First-principles data

According to r²SCAN, rhombohedral Zr3(CN2)N3 (R3m) has an E_f of -1.27 eV/atom.

According to DD-RSH-CAM with spin-orbit coupling, tetragonal BeSiSb2 (I-42d) has an offset of the lowest direct gap above the band gap calculated with DD-RSH-CAM of 0.42 eV.

At the r²SCAN level, orthorhombic Mg7Zn10As2Te14 (Fmm2) shows an E_f of -0.69 eV/atom.

According to the study of adsorption in BEEF-vdW (on RPBE's structures), a cubic yttrium hexaboride(111) slab (Pm-3m) has a σ_BEEF-vdW(ΔE_ads(O)) of 0.22 eV.

At the r2SCAN+rVV10 level, rhombohedral RbSc7Ta2B16O2 (R-3m) shows an E_f of -1.19 eV/atom.

According to r²SCAN, the neutral Va_Ba defect in rhombohedral Ba13Au14Bi14 (R-3m) (Ba-rich) has an energy of formation of 3.09 eV.

At the r²SCAN level, triclinic CrMn11P23N (P1) shows a V/N of 13.6 Å^3/atom.

At the r²SCAN level, rhombohedral Sc6WO12 (R-3) shows a net magnetization of 0.00 μ_B/atom.

At the r²SCAN level, hexagonal Ta4GeC2Sb2 (P63/mmc) shows a V/N of 17.3 Å^3/atom.

According to GGA-PBEsol, a tetragonal ThZrBi(001) slab (I4/mmm) has a work function of 2.82 eV.

At the r²SCAN level, tetragonal Ac3Cu4Si4 (I4/mmm) shows a V/N of 20.7 Å^3/atom.

According to r²SCAN, an orthorhombic titanium monosilicide(001) slab (Pnma) has a surface energy γ of 2.03 J/m2.